amorphous Ga-Zn oxide (Ga:Zn = 1:5), Zn atom (bonded to 4 O; to 5 O without the defect; 3.94 Å from the defect) at an O vacancy holding one H (charge +1; as H on metal; the missing O was bonded to 2 Ga and 1 Zn; nearest metals Ga at 1.7 Å, Zn at 2.0 Å, Ga at 2.9 Å, Zn at 3.1 Å and Ga at 3.4 Å) | r²SCAN (remark: not checked against measurements; a learned potential made the glass; without the cell's charged background, about 0.2 eV higher per unit of positive charge; with the core hole its sign may differ) | Zn 1s binding energy shift in the initial-state approximation, relative to the Zn mean in the pristine film: -0.01 eV | Zn 1s binding energy shift in the initial-state approximation, relative to the same atom without the defect: 0.12 eV